Computed values

formula	case	theory	remark	thermochemical reaction threshold ΔE(0 K) [eV]
the gas-phase ion-pair formation e⁻ + nBu → nPr⁺ (rearranged) + CH2⁻ + e⁻	parent molecule: butyl radical	B2GP-PLYP-D3(BJ)//ωB97X-D3(BJ)	not checked against measurements	10.75
reaction Ru(NH₃)(g) + e⁻ → Ru⁻(g) + NH₃⁺(g) + e⁻	-	r2SCAN-D4//ωB97X-D3(BJ)	not checked against measurements; a ground state's spin is unsure; an atom's spin-orbit lowering may be too small	9.54
the gas-phase dissociative ionization e⁻ + SiH2Et → SiH2⁺ + C2H5 + 2 e⁻	-	PBE0-D3(BJ)//ωB97X-D3(BJ)	not checked against measurements	11.66
the gas-phase ion-pair formation e⁻ + AlH2Br → AlH2⁺ + Br⁻ + e⁻	-	r2SCAN-D4//ωB97X-D3(BJ)	not checked against measurements	8.34
Co(CO)₃⁺ + NO⁻ channel in the electron-impact ion-pair dissociation of gas-phase Co(CO)₃(NO)	-	B2GP-PLYP-D3(BJ)//ωB97X-D3(BJ)	not checked against measurements	8.78
gas-phase dipolar dissociation e⁻ + CH₂FCH₂F → CH₂F⁺ + CH₂F⁻ + e⁻	parent molecule: 1,2-difluoroethane	PBE0-D3(BJ)//ωB97X-D3(BJ)	not checked against measurements	12.93
the gas-phase dissociative electron attachment e⁻ + AsH2(NMe2) → AsH(NMe2) + H⁻	-	r2SCAN-D4//ωB97X-D3(BJ)	not checked against measurements	2.06
gas-phase reaction e + CH₂FI → CHFI + H⁺ + 2e	-	CCSD(T)//ωB97X-D3(BJ)	-	17.80
gas-phase electron-impact dissociative ionization e + MgFCl → MgF⁺ + Cl + 2e	-	CCSD(T)//ωB97X-D3(BJ)	not checked against measurements	12.53
ionizing electron–Zr(SH)₄ collision producing Zr(SH)₃ + SH⁺ + 2e in the gas phase	-	r2SCAN-D4//ωB97X-D3(BJ)	not checked against measurements	14.16
the gas-phase dissociative ionization e⁻ + InMeCl → InMe⁺ + Cl + 2 e⁻	-	PBE0-D3(BJ)//ωB97X-D3(BJ)	not checked against measurements	10.13
the gas-phase dissociative ionization e⁻ + InBr3(OMe2) → InBr2(OMe2)⁺ + Br + 2 e⁻	-	r2SCAN-D4//ωB97X-D3(BJ)	not checked against measurements	10.25
electron-impact dissociative attachment of HfCl₃Br gas forming HfCl₂Br and Cl⁻	-	r2SCAN-D4//ωB97X-D3(BJ)	not checked against measurements	1.67
gas-phase dissociative ionization e⁻ + Fe(CO)4(SMe2) → Fe(CO)4 + Me2S⁺ + 2 e⁻	-	B2GP-PLYP-D3(BJ)//ωB97X-D3(BJ)	not checked against measurements; the double hybrid and the other functionals disagree; a ground state's spin is unsure; spin-contaminated	11.35
electron-impact dissociative attachment of VOCl gas forming VCl and O⁻	-	ωB97M-V//ωB97X-D3(BJ)	not checked against measurements; unsure, as CCSD(T) disagrees	4.84
electron-impact dissociative attachment of ReI₂ gas forming ReI and I⁻	-	PBE0-D3(BJ)//ωB97X-D3(BJ)	not checked against measurements; a ground state's spin is unsure	0.51